Simulation summary

When WCl5 adsorbed on a full inhibitor layer of acetic acid (bound by AcOH + OH* → C2H3O2* + H2O; 5.4 per nm²), less one molecule per cell, on amorphous Al₂O₃ with 7.2 OH per 100 Å² of surface (slab cell with a surface area of 1.11 nm²) is calculated with optB88-vdW//r²SCAN+rVV10 (remark: not checked against measurements; one patch of a glass that a learned potential made; the reference layer relaxed to a lower form; the slab has a lower form), the non-dissociative adsorption energy (negative if bound) is -1.70 eV.
When trichloro(cyclopentadienyl)hafnium adsorbed on a full inhibitor layer of (dimethylamino)trimethylsilane (bound by SiMe3(NMe2) → SiC5H14N* + ½ H2; 1.9 per nm²) on clean Ru(0001) (slab cell with a surface area of 1.57 nm²) is calculated with r²SCAN+rVV10 (remark: not checked against measurements; it binds more strongly between the inhibitors), the non-dissociative adsorption energy (negative if bound) is -0.50 eV.
We ran optB88-vdW//r²SCAN+rVV10 on bis(ethylcyclopentadienyl)ruthenium adsorbed on a full inhibitor layer of butyltrihydroxysilane (bound by Si(nBu)(OH)3 → SiC4H11O3* + H*; 2.8 per nm²) on SiOCH, modeled as methylated amorphous SiO₂ with 2.8 Si-CH₃ and 1.4 OH per nm² (slab cell with a surface area of 1.45 nm²) (remark: not checked against measurements; one patch of a glass that a learned potential made; the slab may have a lower form) and found that its non-dissociative adsorption energy (negative if bound) is -1.09 eV.
We ran r²SCAN+rVV10 on tetrakis(dimethylamido)hafnium adsorbed on a full inhibitor layer of acetylacetone (enol) (bound by Hacac → C5H7O2* + H*; 2.6 per nm²), less one molecule per cell, on bare C54-TiSi2(001) (1.57 nm² cell) (remark: not checked against measurements; the slab has a lower form) and found that its non-dissociative adsorption energy (negative if bound) is -2.41 eV.
When tetrakis(dimethylamido)hafnium adsorbed on a full inhibitor layer of bis(dimethylamino)dimethylsilane (bound by SiMe2(NMe2)2 + H* → SiC4H12N* + C2H7N; 1.7 per nm²) on amorphous HfO₂ with 6.7 OH per 100 Å² of surface (slab cell with a surface area of 1.19 nm²) is calculated with optB88-vdW//r²SCAN+rVV10 (remark: not checked against measurements; one patch of a glass that a learned potential made), the non-dissociative adsorption energy (negative if bound) is -1.16 eV.
We ran HSE06-D3(BJ)//r²SCAN+rVV10 on isopropoxodimethylaluminium adsorbed on amorphous Si₃N₄, surface groups: 4.3 NH₂/nm² + 4.3 NH/nm² (slab cell with a surface area of 1.16 nm²) (remark: not checked against measurements; one patch of a glass that a learned potential made; the slab has a lower form) and found that its non-dissociative adsorption energy (negative if bound) is -2.11 eV.
We ran rev-vdW-DF2//r²SCAN+rVV10 on HfI4 adsorbed on a full inhibitor layer of trimethoxy(propyl)silane (bound by Si(nPr)(OMe)3 → SiC5H13O2* + CH2O* + ½ H2; 2.0 per nm²), less one molecule per cell, on clean W(110) (slab cell with a surface area of 1.48 nm²) (remark: not checked against measurements; its electronic state is in doubt; the reference layer relaxed to a lower form) and found that its non-dissociative adsorption energy (negative if bound) is -4.09 eV.
When bis(ethylcyclopentadienyl)ruthenium adsorbed on a full inhibitor layer of 3-hexyne (bound by hexyne → C6H9* + ½ H2; 3.3 per nm²) on clean Mo(110) (slab cell with a surface area of 1.54 nm²) is calculated with optB88-vdW//r²SCAN+rVV10 (remark: not checked against measurements), the non-dissociative adsorption energy (negative if bound) is -0.98 eV.